DFT results

## rhombohedral Be₂AlO₂N [R3m]
derived from r2SCAN and from AFQMC on cohesion (with the RPA's size correction) results
E_coh/V (AFQMC): 0.805 eV/Å³

## InAl3N4 [Cm]
derived from r2SCAN and from AFQMC on cohesion (with the RPA's size correction) results
E_coh/V (AFQMC): 0.454 eV/Å³

## YSc5N6 [C2/m]
derived from r2SCAN and from AFQMC on cohesion (with the RPA's size correction) results
E_coh/V (AFQMC): 0.546 eV/Å³

## monoclinic Li₄Ca₂MgSi₂N₆ [C2/m]
derived from r2SCAN and from AFQMC on cohesion (with the RPA's size correction) results
E_coh/V (AFQMC): 0.421 eV/Å³

## hexagonal BeWN₂ [P6₃mc]
derived from r2SCAN and from AFQMC on cohesion (with the RPA's size correction) results
E_coh/V (AFQMC): 0.724 eV/Å³

## ScAlO3 [Cmcm]
derived from r2SCAN and from AFQMC on cohesion (with the RPA's size correction) results
E_coh/V (AFQMC): 0.736 eV/Å³

## cubic AlB₄O₆N [F4̄3m]
derived from r2SCAN and from AFQMC on cohesion (with the RPA's size correction) results
E_coh/V (AFQMC): 0.895 eV/Å³

## CaYAlO4 [I4mm]
derived from r2SCAN and from AFQMC on cohesion (with the RPA's size correction) results
E_coh/V (AFQMC): 0.580 eV/Å³

## monoclinic BeCN₂ [P2₁/c]
derived from r2SCAN and from AFQMC on cohesion (with the RPA's size correction) results
E_coh/V (AFQMC): 0.764 eV/Å³